* cubic MgO (100) covered by cubic ZnRh2O4 (100): r²SCAN+rVV10 work of separation 1.46 J/m², shortest distance across 2.00 Å, interface dipole 0.633 eV
* trigonal La2O2Se (0001) covered by hexagonal Tl (0001): r²SCAN+rVV10 (remark: this method failed a lab check: work of separation) work of separation 0.511 J/m²